DFT results

## Ga2AlPAs2 (I-4m2)
PBEsol on HSE06 bands+SOC results
direction-averaged μe at 300 K: 241.7 cm2/V·s
ab-plane electron mobility μe at T = 300 K: 253.0 cm2/V·s
300 K electron mobility along the crystallographic c-axis: 219.1 cm2/V·s
Tr(μh)/3 at T = 300 K: 279.9 cm2/V·s
300 K ab-plane hole mobility μh: 286.9 cm2/V·s
mobility of holes in the c direction at 300 K: 265.8 cm2/V·s

## In₂S₃ (Imm2)
PBEsol on HSE06 bands+SOC results
direction-averaged μe at 300 K: 165.7 cm2/V·s
electron mobility along the stress direction at 300 K: 142.8 cm2/V·s
mean electron mobility transverse to the applied stress at 300 K: 177.1 cm2/V·s
lab value: In2S3 (I41/amd): electron mobility = 17.6 cm²/(V s) (n-type)

## chalcopyrite-type ZnSiP₂, under biaxial strain of +1% in the (001) plane
PBEsol on HSE06 bands+SOC results
direction-averaged μe at 300 K: 592.4 cm2/V·s
average electron mobility in the strained plane at 300 K: 760.3 cm2/V·s
μe at 300 K (⊥ strained plane): 256.7 cm2/V·s
lab value: unstrained ZnSiP2 (chalcopyrite, I-42d): electron mobility = 100 cm²/(V s)

## SrMg₂Sb₂ (P3̄m1)
PBEsol on HSE06 bands+SOC results
direction-averaged μe at 300 K: 118.0 cm2/V·s
ab-plane electron mobility μe at T = 300 K: 154.3 cm2/V·s
300 K electron mobility along the crystallographic c-axis: 45.25 cm2/V·s
Tr(μh)/3 at T = 300 K: 138.1 cm2/V·s
300 K ab-plane hole mobility μh: 143.5 cm2/V·s
mobility of holes in the c direction at 300 K: 127.3 cm2/V·s